Computed values

Calculations on rhombohedral Bi$_{2}$Te$_{3}$(0001)/orthorhombic MgB$_{7}$(001) with r²SCAN+rVV10 yield a work of separation W$_{sep}$ of 1.45 J/m², a minimum interfacial distance of 2.19 Å and an interface dipole of 0.621 eV.
Calculations on tetragonal YPO$_{4}$(100)/cubic BeS(111)B with r²SCAN+rVV10 yield a work of separation W$_{sep}$ of 1.06 J/m², a minimum interfacial distance of 1.56 Å and an interface dipole of -1.38 eV.
With r²SCAN+rVV10, we obtain for layered hexagonal MgMoN$_{2}$(10$\bar{1}$2)/tetragonal BaTiO$_{3}$(100) a work of separation W$_{sep}$ of 1.67 J/m², a minimum interfacial distance of 1.93 Å and an interface dipole of 0.251 eV.
Calculations on rhombohedral RbTbSe$_{2}$(0001)/rhombohedral Bi$_{2}$Te$_{2}$S(0001) with r²SCAN+rVV10 yield a work of separation W$_{sep}$ of 0.261 J/m², a minimum interfacial distance of 3.87 Å and an interface dipole of -2.19 eV.
Calculations on fcc Co(110)/scheelite-type CaWO$_{4}$(112) with r²SCAN+rVV10 (remark: this method failed a lab check: work of separation) yield a work of separation W$_{sep}$ of 1.16 J/m².
With r²SCAN+rVV10, we obtain for hexagonal MoP(10$\bar{1}$1)/trigonal AlPO$_{4}$(0001) (remark: this method failed a lab check: work of separation) a work of separation W$_{sep}$ of 1.31 J/m².
Calculations on P-3m1 PtTe2(0001) on P-3m1 Ta2C(0001) with r²SCAN+rVV10 yield a work of separation W$_{sep}$ of 2.33 J/m², a minimum interfacial distance of 2.69 Å and a work function of PtTe$_{2}$ minus that of Ta$_{2}$C of -0.540 eV.
Calculations on P63/mmc Ru(10-11) on Pnma HfSi(210) with r²SCAN+rVV10 yield a work of separation W$_{sep}$ of 5.07 J/m², a minimum interfacial distance of 2.38 Å and a work function of Ru minus that of HfSi of 0.834 eV.
Calculations on Fm-3m SrO(100) on Cmcm MgTi2O5(110) with r²SCAN+rVV10 yield a work of separation W$_{sep}$ of 1.16 J/m², a minimum interfacial distance of 1.93 Å and an interface dipole of -2.39 eV.
Calculations on face-centered cubic Pt(100)/orthorhombic CoB(210) with r²SCAN+rVV10 yield a work of separation W$_{sep}$ of 4.59 J/m², a minimum interfacial distance of 2.07 Å and a work function of Pt minus that of CoB of 0.418 eV.
Calculations on P4/mmm K2PtCl4(111) on Fd-3m Si(100) with r²SCAN+rVV10 yield a work of separation W$_{sep}$ of 0.640 J/m², a minimum interfacial distance of 2.16 Å and an interface dipole of -1.04 eV.
Calculations on D88 Ti$_{5}$Si$_{3}$(0001)/hexagonal Mg(0001) with r²SCAN+rVV10 yield a work of separation W$_{sep}$ of 1.83 J/m², a minimum interfacial distance of 2.63 Å and a work function of Ti$_{5}$Si$_{3}$ minus that of Mg of 0.535 eV.
Calculations on RbPrSe2(0001)/RbLaS2(0001), coincidence cell 2 with r²SCAN+rVV10 yield a work of separation W$_{sep}$ of 1.14 J/m², a minimum interfacial distance of 3.36 Å and an interface dipole of 0.0803 eV.
Calculations on α-Al(100)/tetragonal Cu$_{2}$CdGeSe$_{4}$(001) with r²SCAN+rVV10 (remark: this method failed a lab check: work of separation) yield a work of separation W$_{sep}$ of 0.972 J/m².
Calculations on hexagonal Ta$_{2}$GaC(0001)/cubic BaTe(100) with r²SCAN+rVV10 (remark: this method failed a lab check: work of separation) yield a work of separation W$_{sep}$ of 1.38 J/m².
Calculations on cubic CdSe(100)/cubic BaSnO$_{3}$(100), lattice match 3 with r²SCAN+rVV10 yield a work of separation W$_{sep}$ of 1.20 J/m², a minimum interfacial distance of 2.36 Å and an interface dipole of 0.465 eV.